First-principles data

Compound	Space group	Case	Functional	Remark	Result
the third transition state in the aqueous cleavage of the Si-O bond of Si(NH2)2(OH)-OSiH3 (a cluster model of silicon oxynitride) by H2F3⁻	-	3 further explicit waters, etchant at 1 mol/L, associative path; at this point: Si-F forms	B3LYP-D4/C-PCM	-	Si–O distance to the leaving group 1.668 Å; magnitude of the imaginary wavenumber 90 cm-1; interatomic distance r(Si-F) for the developing bond 2.637 Å; angle between the forming bond and the leaving-group bond 73 °
cobalt disilicide	Fm-3m, #225	vacancy-mediated Be diffusion, on the Si sublattice, in a pair with one Si vacancy	DFT (r2SCAN)	this method missed its lab check; an upper bound	activation energy of diffusion at a fixed vacancy concentration 1.65 eV
AlI<sub>3</sub>(ads) on (Al,Rh)-terminated RhAl(110) with CH<sub>2</sub>CHCH<sub>2</sub>(ads) already present at 3.0 nm⁻²	-	simulation cell of 1.01 nm² in the surface plane	RPBE//rev-vdW-DF2	the same calculation in rev-vdW-DF2 missed its lab check on clean surfaces	ΔE<sub>ads</sub> (negative for stable adsorption) -0.38 eV
the reaction SiHCl3* → SiCl3* + H* on Cu(111)	-	-	RPBE//rev-vdW-DF2	not checked against measurements	reaction energy at infinite separation of the adsorbed species -0.23 eV